[DFT-r2SCAN] low-density non-crystalline InGaZnO4 (mass density 5.24 g/cm³), O atom (bonded to 2 In, 1 Ga and 1 Zn; 2.65 Å from the defect) at interstitial H (charge -1; as H on metal; nearest metals Ga at 1.6 Å, Ga at 2.5 Å, In at 2.7 Å, Ga at 3.2 Å and Ga at 3.8 Å) (remark: not checked against measurements; a learned potential made the glass; usually not the lowest form at this charge; without the cell's charged background, about 0.2 eV higher per unit of positive charge; with the core hole its sign may differ): initial-state contribution to the O 1s binding energy shift from the average over O atoms in the defect-free film = 0.12 eV, ΔE_B(O 1s, initial state) with respect to the same site in the defect-free cell = -0.36 eV
[DFT-r2SCAN] amorphous mixed oxide of indium, gallium and zinc in the atomic proportions 1:1:4, O atom (bonded to 1 In and 3 Zn; 3.57 Å from the defect) at interstitial H (charge -1; as a hydroxyl; nearest metals In at 2.5 Å, Zn at 2.7 Å, Zn at 2.7 Å, Zn at 2.7 Å and Zn at 2.7 Å) (remark: not checked against measurements; a learned potential made the glass; metals trap two of the electrons, and in HSE06 such forms are almost never as stable as charge +1; includes a lasting rearrangement of the glass; without the cell's charged background, about 0.2 eV higher per unit of positive charge; with the core hole its sign may differ): initial-state contribution to the O 1s binding energy shift from the average over O atoms in the defect-free film = 0.36 eV, ΔE_B(O 1s, initial state) with respect to the same site in the defect-free cell = -0.10 eV
[DFT-r2SCAN] amorphous mixed oxide of indium, gallium and zinc in the atomic proportions 2:2:1, O atom (bonded to 1 In, 2 Ga and 1 Zn; 2.97 Å from the defect) at interstitial H (charge -1; as a hydroxyl; nearest metals Zn at 2.4 Å, In at 2.7 Å, In at 2.8 Å, Ga at 2.9 Å and In at 3.1 Å) (remark: not checked against measurements; a learned potential made the glass; metals trap two of the electrons, and in HSE06 such forms are almost never as stable as charge +1; without the cell's charged background, about 0.2 eV higher per unit of positive charge; with the core hole its sign may differ): initial-state contribution to the O 1s binding energy shift from the average over O atoms in the defect-free film = 0.14 eV, ΔE_B(O 1s, initial state) with respect to the same site in the defect-free cell = -0.15 eV
[DFT-r2SCAN] amorphous mixed oxide of indium, gallium and zinc in the atomic proportions 1:2:1, O atom (bonded to 3 Ga; 3.50 Å from the defect) at an O vacancy (charge +2; the missing O was bonded to 2 Ga and 1 Zn; nearest metals Zn at 2.2 Å, Ga at 2.3 Å, Ga at 2.6 Å, Zn at 3.3 Å and Zn at 3.5 Å) (remark: not checked against measurements; a learned potential made the glass; without the cell's charged background, about 0.2 eV higher per unit of positive charge; with the core hole its sign may differ): initial-state contribution to the O 1s binding energy shift from the average over O atoms in the defect-free film = 0.01 eV, ΔE_B(O 1s, initial state) with respect to the same site in the defect-free cell = -0.23 eV
[DFT-r2SCAN] amorphous InGaO_x (In/Ga = 3/1), O atom (bonded to 3 In and 1 Ga; 3.65 Å from the defect) at interstitial H (charge +1; as a hydroxyl; nearest metals Ga at 2.5 Å, In at 2.7 Å, Ga at 2.9 Å, Ga at 3.2 Å and In at 3.2 Å) (remark: not checked against measurements; a learned potential made the glass; without the cell's charged background, about 0.2 eV higher per unit of positive charge; with the core hole its sign may differ): initial-state contribution to the O 1s binding energy shift from the average over O atoms in the defect-free film = 0.71 eV, ΔE_B(O 1s, initial state) with respect to the same site in the defect-free cell = 0.06 eV
[DFT-r2SCAN] amorphous mixed oxide of indium, gallium and zinc in the atomic proportions 1:1:2, O atom (bonded to 2 Ga and 1 Zn; 3.84 Å from the defect) at interstitial H (charge -1; as H on metal; nearest metals Zn at 1.7 Å, Zn at 1.9 Å, In at 2.2 Å, Zn at 2.7 Å and Ga at 3.5 Å) (remark: not checked against measurements; a learned potential made the glass; usually not the lowest form at this charge; without the cell's charged background, about 0.2 eV higher per unit of positive charge; with the core hole its sign may differ): initial-state contribution to the O 1s binding energy shift from the average over O atoms in the defect-free film = 0.06 eV, ΔE_B(O 1s, initial state) with respect to the same site in the defect-free cell = -0.01 eV
[DFT-r2SCAN] amorphous mixed oxide of indium, gallium and zinc in the atomic proportions 5:1:6, O atom (bonded to 1 In, 1 Ga and 2 Zn; 2.61 Å from the defect) at an O vacancy holding one H (charge -1; as H on metal; the missing O was bonded to 2 In and 2 Zn; nearest metals Zn at 1.9 Å, In at 2.1 Å, In at 2.1 Å, Zn at 2.5 Å and In at 3.2 Å) (remark: not checked against measurements; a learned potential made the glass; it may ionize in a larger cell; metals trap two of the electrons, and in HSE06 such forms are almost never as stable as charge +1; without the cell's charged background, about 0.2 eV higher per unit of positive charge; with the core hole its sign may differ): initial-state contribution to the O 1s binding energy shift from the average over O atoms in the defect-free film = 0.88 eV, ΔE_B(O 1s, initial state) with respect to the same site in the defect-free cell = 0.49 eV
[DFT-r2SCAN] amorphous mixed oxide of indium, gallium and zinc in the atomic proportions 2:3:1, O atom (bonded to 3 In; 3.58 Å from the defect) at interstitial H (charge -1; as a hydroxyl; nearest metals Ga at 2.4 Å, In at 2.6 Å, Ga at 2.6 Å, In at 3.0 Å and Zn at 3.1 Å) (remark: not checked against measurements; a learned potential made the glass; metals trap two of the electrons, and in HSE06 such forms are almost never as stable as charge +1; without the cell's charged background, about 0.2 eV higher per unit of positive charge; with the core hole its sign may differ): initial-state contribution to the O 1s binding energy shift from the average over O atoms in the defect-free film = -0.38 eV, ΔE_B(O 1s, initial state) with respect to the same site in the defect-free cell = -0.30 eV
[DFT-r2SCAN] amorphous mixed oxide of indium, gallium and zinc in the atomic proportions 2:1:2, O atom (bonded to 3 In and 1 Ga; 2.88 Å from the defect) at an O vacancy holding one H (charge +1; as H on metal; the missing O was bonded to 2 In, 1 Ga and 1 Zn; nearest metals Zn at 1.9 Å, In at 2.2 Å, Ga at 2.4 Å, In at 2.6 Å and Zn at 3.1 Å) (remark: not checked against measurements; a learned potential made the glass; without the cell's charged background, about 0.2 eV higher per unit of positive charge; with the core hole its sign may differ): initial-state contribution to the O 1s binding energy shift from the average over O atoms in the defect-free film = 0.37 eV, ΔE_B(O 1s, initial state) with respect to the same site in the defect-free cell = 0.24 eV
[DFT-r2SCAN] amorphous In-Ga-Zn oxide (In:Ga:Zn = 4:2:3), O atom (bonded to 1 Ga and 2 Zn; 2.03 Å from the defect) at an O vacancy (charge +2; the missing O was bonded to 1 In, 1 Ga and 1 Zn; nearest metals Zn at 2.1 Å, Ga at 2.4 Å, In at 2.5 Å, In at 3.0 Å and Zn at 3.0 Å) (remark: not checked against measurements; a learned potential made the glass; without the cell's charged background, about 0.2 eV higher per unit of positive charge; with the core hole its sign may differ): initial-state contribution to the O 1s binding energy shift from the average over O atoms in the defect-free film = 0.01 eV, ΔE_B(O 1s, initial state) with respect to the same site in the defect-free cell = 0.14 eV
[DFT-r2SCAN] amorphous InZnO_x (In/Zn = 1/5), O atom (bonded to 4 Zn; 3.37 Å from the defect) at an O vacancy (charge +2; the missing O was bonded to 4 Zn; nearest metals Zn at 1.9 Å, Zn at 2.0 Å, Zn at 2.1 Å, Zn at 2.5 Å and Zn at 2.9 Å) (remark: not checked against measurements; a learned potential made the glass; without the cell's charged background, about 0.2 eV higher per unit of positive charge; with the core hole its sign may differ): initial-state contribution to the O 1s binding energy shift from the average over O atoms in the defect-free film = -0.15 eV, ΔE_B(O 1s, initial state) with respect to the same site in the defect-free cell = -0.25 eV
[DFT-r2SCAN] amorphous In-Ga-Zn oxide (In:Ga:Zn = 1:4:1), O atom (neighbours Ga at 1.87 Å (which has 4 O), Ga at 2.04 Å (6 O), In at 2.08 Å (5 O)), defect-free, quenched sample 2 (remark: not checked against measurements; a learned potential made the glass): initial-state contribution to the O 1s binding energy shift from the average over O atoms in the defect-free film = -0.02 eV
[DFT-r2SCAN] amorphous mixed oxide of indium, gallium and zinc in the atomic proportions 1:3:6, O atom (bonded to 2 In and 1 Zn; 3.04 Å from the defect) at an O vacancy holding one H (charge -1; as H on metal; the missing O was bonded to 2 Ga and 2 Zn; nearest metals Ga at 1.3 Å, Zn at 1.8 Å, Zn at 2.0 Å, Zn at 3.1 Å and Ga at 3.6 Å) (remark: not checked against measurements; a learned potential made the glass; metals trap two of the electrons, and in HSE06 such forms are almost never as stable as charge +1; includes a lasting rearrangement of the glass; without the cell's charged background, about 0.2 eV higher per unit of positive charge; with the core hole its sign may differ): initial-state contribution to the O 1s binding energy shift from the average over O atoms in the defect-free film = 0.34 eV, ΔE_B(O 1s, initial state) with respect to the same site in the defect-free cell = 0.10 eV
[DFT-r2SCAN] amorphous mixed oxide of indium, gallium and zinc in the atomic proportions 10:1:1, O atom (bonded to 3 In and 1 Ga; 3.51 Å from the defect) at an O vacancy (charge +2; the missing O was bonded to 4 In; nearest metals In at 2.1 Å, In at 2.4 Å, In at 2.6 Å, In at 2.6 Å and Zn at 3.4 Å) (remark: not checked against measurements; a learned potential made the glass; without the cell's charged background, about 0.2 eV higher per unit of positive charge; with the core hole its sign may differ): initial-state contribution to the O 1s binding energy shift from the average over O atoms in the defect-free film = -0.09 eV, ΔE_B(O 1s, initial state) with respect to the same site in the defect-free cell = 0.12 eV
[DFT-r2SCAN] amorphous mixed oxide of indium, gallium and zinc in the atomic proportions 4:1:1, O atom (bonded to 3 In; 3.76 Å from the defect) at interstitial H (charge -1; as H on metal; nearest metals Zn at 1.7 Å, Ga at 1.7 Å, Zn at 2.3 Å, Zn at 2.7 Å and Ga at 3.1 Å) (remark: not checked against measurements; a learned potential made the glass; usually not the lowest form at this charge; without the cell's charged background, about 0.2 eV higher per unit of positive charge; with the core hole its sign may differ): initial-state contribution to the O 1s binding energy shift from the average over O atoms in the defect-free film = 0.35 eV, ΔE_B(O 1s, initial state) with respect to the same site in the defect-free cell = 0.20 eV
[DFT-r2SCAN] amorphous mixed oxide of indium, gallium and zinc in the atomic proportions 2:1:1, O atom (bonded to 1 In, 1 Ga and 2 Zn; 2.81 Å from the defect) at interstitial H (charge -1; as a hydroxyl; nearest metals In at 2.6 Å, Zn at 2.6 Å, In at 2.6 Å, In at 2.6 Å and Zn at 2.7 Å) (remark: not checked against measurements; a learned potential made the glass; it may ionize in a larger cell; metals trap two of the electrons, and in HSE06 such forms are almost never as stable as charge +1; without the cell's charged background, about 0.2 eV higher per unit of positive charge; with the core hole its sign may differ): initial-state contribution to the O 1s binding energy shift from the average over O atoms in the defect-free film = 0.40 eV, ΔE_B(O 1s, initial state) with respect to the same site in the defect-free cell = 0.05 eV
[DFT-r2SCAN] amorphous mixed oxide of indium, gallium and zinc in the atomic proportions 3:1:1, O atom (neighbours Zn at 1.93 Å (which has 4 O), Zn at 1.94 Å (4 O), Zn at 1.96 Å (4 O), In at 2.09 Å (5 O); 2.98 Å from the defect) at an O vacancy (charge +2; the missing O was bonded to 2 In and 2 Zn; nearest metals Zn at 2.2 Å, Zn at 2.7 Å, In at 2.9 Å, Ga at 3.1 Å and Ga at 3.1 Å) (remark: not checked against measurements; a learned potential made the glass; without the cell's charged background, about 0.2 eV higher per unit of positive charge; with the core hole its sign may differ): initial-state contribution to the O 1s binding energy shift from the average over O atoms in the defect-free film = 0.36 eV, ΔE_B(O 1s, initial state) with respect to the same site in the defect-free cell = 0.47 eV
[DFT-r2SCAN] amorphous InZnO_x (In/Zn = 2/1), O atom (bonded to 2 In and 1 Zn; to 3 In and 1 Zn without the defect; 3.06 Å from the defect) at interstitial H (charge -1; as a hydroxyl; nearest metals Zn at 2.5 Å, Zn at 2.6 Å, In at 2.6 Å, In at 2.6 Å and In at 2.8 Å) (remark: not checked against measurements; a learned potential made the glass; it may ionize in a larger cell; metals trap two of the electrons, and in HSE06 such forms are almost never as stable as charge +1; includes a lasting rearrangement of the glass; without the cell's charged background, about 0.2 eV higher per unit of positive charge; with the core hole its sign may differ): initial-state contribution to the O 1s binding energy shift from the average over O atoms in the defect-free film = -0.03 eV, ΔE_B(O 1s, initial state) with respect to the same site in the defect-free cell = -0.75 eV
[DFT-r2SCAN] amorphous InZnO_x (In/Zn = 1/1), O atom (bonded to 1 In and 2 Zn; 3.40 Å from the defect) at an O vacancy holding one H (charge +1; as H on metal; the missing O was bonded to 3 In and 1 Zn; nearest metals In at 2.0 Å, In at 2.3 Å, In at 2.5 Å, Zn at 2.6 Å and Zn at 2.6 Å) (remark: not checked against measurements; a learned potential made the glass; without the cell's charged background, about 0.2 eV higher per unit of positive charge; with the core hole its sign may differ): initial-state contribution to the O 1s binding energy shift from the average over O atoms in the defect-free film = -0.39 eV, ΔE_B(O 1s, initial state) with respect to the same site in the defect-free cell = -0.03 eV
[DFT-r2SCAN] In2O3 in the amorphous phase, O atom (bonded to 3 In; 3.36 Å from the defect) at an O vacancy (charge 0; the missing O was bonded to 4 In; nearest metals In at 1.8 Å, In at 2.0 Å, In at 2.6 Å, In at 3.0 Å and In at 3.7 Å) (remark: not checked against measurements; a learned potential made the glass; it may ionize in a larger cell; with the core hole its sign may differ): initial-state contribution to the O 1s binding energy shift from the average over O atoms in the defect-free film = -0.37 eV, ΔE_B(O 1s, initial state) with respect to the same site in the defect-free cell = 0.12 eV
[DFT-r2SCAN] amorphous mixed oxide of indium, gallium and zinc in the atomic proportions 3:1:2, O atom (of a hydroxyl; neighbours Zn at 1.94 Å (which has 4 O), In at 2.13 Å (6 O), In at 2.31 Å (5 O); H at 1.046 Å; 1.05 Å from the defect) at interstitial H (charge +1; as a hydroxyl; nearest metals Zn at 2.3 Å, Zn at 2.4 Å, In at 2.6 Å, In at 2.6 Å and In at 2.8 Å) (remark: not checked against measurements; a learned potential made the glass; without the cell's charged background, about 0.2 eV higher per unit of positive charge; with the core hole its sign may differ): initial-state contribution to the O 1s binding energy shift from the average over O atoms in the defect-free film = 0.62 eV, ΔE_B(O 1s, initial state) with respect to the same site in the defect-free cell = 1.17 eV
[DFT-r2SCAN] amorphous Ga2O3, O atom (bonded to 3 Ga; 2.68 Å from the defect) at an O vacancy (charge +2; the missing O was bonded to 3 Ga; nearest metals Ga at 2.2 Å, Ga at 2.3 Å, Ga at 2.7 Å, Ga at 3.3 Å and Ga at 3.8 Å) (remark: not checked against measurements; a learned potential made the glass; without the cell's charged background, about 0.2 eV higher per unit of positive charge; with the core hole its sign may differ): initial-state contribution to the O 1s binding energy shift from the average over O atoms in the defect-free film = 0.56 eV, ΔE_B(O 1s, initial state) with respect to the same site in the defect-free cell = 0.30 eV
[DFT-r2SCAN] amorphous In-Ga oxide (In:Ga = 1:5), O atom (bonded to 1 In and 3 Ga; 3.26 Å from the defect) at an O vacancy (charge +2; the missing O was bonded to 3 Ga; nearest metals Ga at 2.0 Å, Ga at 2.2 Å, Ga at 2.3 Å, Ga at 3.2 Å and Ga at 3.9 Å) (remark: not checked against measurements; a learned potential made the glass; without the cell's charged background, about 0.2 eV higher per unit of positive charge; with the core hole its sign may differ): initial-state contribution to the O 1s binding energy shift from the average over O atoms in the defect-free film = -0.19 eV, ΔE_B(O 1s, initial state) with respect to the same site in the defect-free cell = 0.15 eV
[DFT-r2SCAN] amorphous mixed oxide of indium, gallium and zinc in the atomic proportions 3:2:1, O atom (bonded to 1 In and 2 Ga; 2.68 Å from the defect) at an O vacancy (charge 0; the missing O was bonded to 3 In and 1 Ga; nearest metals In at 1.4 Å, Ga at 2.1 Å, In at 2.3 Å, In at 2.6 Å and Zn at 3.3 Å) (remark: not checked against measurements; a learned potential made the glass; it may ionize in a larger cell; with the core hole its sign may differ): initial-state contribution to the O 1s binding energy shift from the average over O atoms in the defect-free film = -0.31 eV, ΔE_B(O 1s, initial state) with respect to the same site in the defect-free cell = 0.29 eV
[DFT-r2SCAN] amorphous In-Ga-Zn oxide (In:Ga:Zn = 2:1:3), O atom (of a hydroxyl; neighbours In at 2.12 Å (which has 5 O), Zn at 2.24 Å (5 O), In at 2.28 Å (6 O); H at 1.009 Å; 1.01 Å from the defect) at interstitial H (charge +1; as a hydroxyl; nearest metals Zn at 2.5 Å, In at 2.7 Å, In at 2.7 Å, In at 2.7 Å and Zn at 2.9 Å) (remark: not checked against measurements; a learned potential made the glass; includes a lasting rearrangement of the glass; without the cell's charged background, about 0.2 eV higher per unit of positive charge; with the core hole its sign may differ): initial-state contribution to the O 1s binding energy shift from the average over O atoms in the defect-free film = 0.66 eV, ΔE_B(O 1s, initial state) with respect to the same site in the defect-free cell = 0.79 eV
[DFT-r2SCAN] amorphous In-Ga-Zn oxide (In:Ga:Zn = 5:1:3), O atom (bonded to 3 In; 3.67 Å from the defect) at interstitial H (charge -1; as H on metal; nearest metals Zn at 1.7 Å, Zn at 1.8 Å, Zn at 1.9 Å, In at 3.3 Å and In at 3.3 Å) (remark: not checked against measurements; a learned potential made the glass; usually not the lowest form at this charge; without the cell's charged background, about 0.2 eV higher per unit of positive charge; with the core hole its sign may differ): initial-state contribution to the O 1s binding energy shift from the average over O atoms in the defect-free film = -0.34 eV, ΔE_B(O 1s, initial state) with respect to the same site in the defect-free cell = -0.18 eV
[DFT-r2SCAN] amorphous GaZnO_x (Ga/Zn = 5/1), O atom (bonded to 2 Ga and 1 Zn; 2.14 Å from the defect) at interstitial H (charge -1; as a hydroxyl; nearest metals Ga at 2.5 Å, Ga at 2.6 Å, Ga at 2.6 Å, Ga at 2.7 Å and Ga at 2.8 Å) (remark: not checked against measurements; a learned potential made the glass; metals trap two of the electrons, and in HSE06 such forms are almost never as stable as charge +1; without the cell's charged background, about 0.2 eV higher per unit of positive charge; with the core hole its sign may differ): initial-state contribution to the O 1s binding energy shift from the average over O atoms in the defect-free film = 0.28 eV, ΔE_B(O 1s, initial state) with respect to the same site in the defect-free cell = 0.10 eV
[DFT-r2SCAN] amorphous InZnO_x (In/Zn = 1/2), O atom (bonded to 2 In and 1 Zn; 3.99 Å from the defect) at an O vacancy holding one H (charge -1; as H on metal; the missing O was bonded to 2 In and 2 Zn; nearest metals Zn at 1.9 Å, Zn at 2.0 Å, In at 2.2 Å, In at 2.4 Å and Zn at 3.3 Å) (remark: not checked against measurements; a learned potential made the glass; it may ionize in a larger cell; metals trap two of the electrons, and in HSE06 such forms are almost never as stable as charge +1; without the cell's charged background, about 0.2 eV higher per unit of positive charge; with the core hole its sign may differ): initial-state contribution to the O 1s binding energy shift from the average over O atoms in the defect-free film = -0.06 eV, ΔE_B(O 1s, initial state) with respect to the same site in the defect-free cell = 0.13 eV
[DFT-r2SCAN] amorphous Ga-Zn oxide (Ga:Zn = 1:1), O atom (bonded to 1 Ga and 2 Zn; 3.48 Å from the defect) at an O vacancy holding one H (charge -1; as H on metal; the missing O was bonded to 2 Ga and 2 Zn; nearest metals Ga at 1.3 Å, Zn at 1.8 Å, Zn at 2.1 Å, Zn at 3.2 Å and Zn at 3.4 Å) (remark: not checked against measurements; a learned potential made the glass; metals trap two of the electrons, and in HSE06 such forms are almost never as stable as charge +1; without the cell's charged background, about 0.2 eV higher per unit of positive charge; with the core hole its sign may differ): initial-state contribution to the O 1s binding energy shift from the average over O atoms in the defect-free film = -0.68 eV, ΔE_B(O 1s, initial state) with respect to the same site in the defect-free cell = -0.17 eV